Simulation summary

the gas-phase reaction ZnMe(NMe2) → ZnMe + NMe2 by CCSD(T)//PBE0-D3(BJ) (remark: not checked against measurements) → BDE at 298 K 308.8 kJ/mol
gas-phase reaction SnMe3F → SnMe2F + Me by ωB97M(2)//PBE0-D3(BJ) → BDE at 298 K 298.0 kJ/mol
gas-phase reaction GaH2(NCO) → GaH2 + NCO by r2SCAN-D4//PBE0-D3(BJ) (remark: not checked against measurements) → BDE at 298 K 430.4 kJ/mol
gas-phase reaction AlF3(NHMe2) → AlF3 + HNMe2 by r2SCAN-D4//PBE0-D3(BJ) (remark: this method missed its lab check) → BDE at 298 K 190.8 kJ/mol
gas-phase reaction AlMe(OH)2 → AlMe(OH) + OH by ωB97M(2)//PBE0-D3(BJ) (remark: not checked against measurements) → BDE at 298 K 542.0 kJ/mol
gas-phase reaction IrCp(CO)(PEt3) → IrCp(PEt3) + CO by r2SCAN-D4//PBE0-D3(BJ) (remark: not checked against measurements; a species has a lower, rearranged form) → BDE at 298 K 325.8 kJ/mol
gas-phase reaction Ir(Me-amd)(CO)2 → Ir(CO)2 + Me-amd, Me-amd: N,N'-dimethylacetamidinato by CCSD(T)//PBE0-D3(BJ) (remark: not checked against measurements; spin-orbit coupling is treated only roughly; the program warned about an electronic state) → BDE at 298 K 442.1 kJ/mol
gas-phase reaction CuCp(vtms) → CuCp + SiMe3(vinyl), vtms: vinyltrimethylsilane by ωB97M(2)//PBE0-D3(BJ) (remark: this method missed its lab check) → BDE at 298 K 213.4 kJ/mol
gas-phase reaction Al(NMe2)2(OiPr) → Al(NMe2)(OiPr) + NMe2 by r2SCAN-D4//PBE0-D3(BJ) (remark: not checked against measurements) → BDE at 298 K 348.0 kJ/mol
gas-phase reaction MnCp2 → MnCp + Cp by PBE0-D3(BJ) (remark: not checked against measurements; a ground state's spin is unsure) → BDE at 298 K 281.9 kJ/mol, reaction entropy ΔS<sub>r</sub> (298 K, 1 bar) 154 J/(mol K)
the gas-phase reaction Cu(hfac)2(NCMe) → Cu(hfac)2 + MeCN, NCMe: acetonitrile, hfac: hexafluoroacetylacetonato by PBE0-D3(BJ) (remark: this method missed its lab check) → BDE at 298 K 41.3 kJ/mol, reaction entropy ΔS<sub>r</sub> (298 K, 1 bar) 132 J/(mol K)
gas-phase reaction PdCl2(cod) → PdCl2 + cod, cod: 1,5-cyclooctadiene by r2SCAN-D4//PBE0-D3(BJ) (remark: not checked against measurements; spin-orbit coupling is treated only roughly; the program warned about an electronic state) → BDE at 298 K 283.6 kJ/mol